Computed values

Formula & Symmetry & System & Functional & Remark & Result & experiment \\
\hline
SnPtS2Se2 & C2/m & sheet, 2 layers & rev-vdW-DF2 & - & calculated smallest direct gap 0.993 eV & - \\
(001)-oriented fcc palladium surface & - & slab thickness = 17.4 Å & DFT-PBEsol & - & density of states within about 0.2 eV of the Fermi level 2.164 states/eV per atom & - \\
(001)-oriented A15 tantalum metal surface & - & slab thickness = 5.9 Å & PBE+rVV10L & - & work function 3.69 eV & Ta (Im-3m): work function 4.15 eV (single crystal, (001) face) \\
tetragonal Ti$_3$CrN$_4$ & P4/mmm & neutral Cr antisite on the Ti site (site 2 of 2), 32-atom cell, μ$_i$ = μ$_i$(pure element) & DFT (LDA) & doubtful: it includes the strain energy of another functional's geometry & formation energy 3.15 eV & - \\